Computed values

Task: estimate the DFT (r2SCAN) result for a neutral Co vacancy (V_{Co}) (next to 7 Al, 6 Co and 1 Nb) in NbCo6Al5 [Cmmm] (36-atom simulation cell, with respect to the elemental phases) (remark: doubtful: it includes the strain energy of another functional's geometry).
Answer: defect formation energy 1.4 eV

Task: estimate the DFT (r2SCAN) result for a neutral Y antisite on the Ca site (Y_{Ca}) in CaMg6Y [P4/mmm] (32-atom simulation cell, with respect to the elemental phases).
Answer: defect formation energy -0.2 eV